Calculated properties

1. amorphous Ga-Zn oxide (Ga:Zn = 1:5), O atom (neighbours Ga at 1.84 Å (which has 4 O), Zn at 1.90 Å (3 O), Zn at 1.95 Å (4 O); 2.86 Å from the defect) at an O vacancy (charge 0; the missing O was bonded to 4 Zn; nearest metals Zn at 1.6 Å, Zn at 1.7 Å, Zn at 1.7 Å, Zn at 2.0 Å and Zn at 3.1 Å), 1 eV broadening, energy scale calibrated to ZnO's measured peak: LAK with a full core hole on r²SCAN geometries (remark: not checked against measurements; a learned potential made the glass) peak cross-section of the O K-edge absorption (1st of 3 peaks) 0.74 Mb, peak cross-section of the O K-edge absorption (2nd of 3 peaks) 0.97 Mb, peak cross-section of the O K-edge absorption (3rd of 3 peaks) 0.51 Mb